DFT results

formula, case, theory, remark, result
amorphous SiO2 with 4.1 Si-CH3 per nm², "etch step (*O)3Si(CH3) + HF(g) → (*O)3SiF + CH4(g) (HF replacing CH3), starting geometry around one Si atom: Si-O bonds of 1.62, 1.64 and 1.67 Å, Si-C bond of 1.85 Å, in a cell of 1.45 nm²", transition-state theory on RPBE//r2SCAN+rVV10, r2SCAN+rVV10 missed its lab check on barriers; may include the release of crowding strain; one patch of a glass that a learned potential made; one site of one small amorphous model, "log10 of the rate of passing over the activation barrier in s⁻¹ per available site, gas reactant at 1 Torr, 25 °C -26.1; log10 of the rate of passing over the activation barrier in s⁻¹ per available site, gas reactant at 1 Torr, 250 °C -14.0; log10 of the rate of passing over the activation barrier in s⁻¹ per available site, gas reactant at 1 Torr, 600 °C -7.5; log10 of the rate constant (s⁻¹) from the adsorbed state at 25 °C -19.1"
missing oxygen atom in a low-density amorphous InGaZnO₄ network of 5.24 g/cm³, "number of atoms: 168, sample index: 3", HISS + transition-state theory with r2SCAN prefactors, a learned potential made the glass; not checked against measurements; corrected for the glass's own relaxation, "trap-limited defect diffusivity at 100 °C as log10(D in cm²/s), E_F at the CBM, trapping in charge state 0 -28.4; trap-limited defect diffusivity at 200 °C as log10(D in cm²/s), E_F at the CBM, trapping in charge state 0 -22.1; trap-limited defect diffusivity at 300 °C as log10(D in cm²/s), E_F at the CBM, trapping in charge state 0 -18.0; trap-limited defect diffusivity at 400 °C as log10(D in cm²/s), E_F at the CBM, trapping in charge state 0 -15.2"
unsupported (001) nanosheet comprising 6 cationic layers of t-HfO₂ (P42/nmc), "indexed in a 3.6 × 3.6 × 5.2 Å basis, double-sided HF adsorption, 2 per side per 25 Å² cell", r2SCAN on r2SCAN+rVV10 geometries, not checked against measurements, "relative energy of the parent bulk polymorph, referenced to bulk monoclinic P21/c 147.5 meV per cation"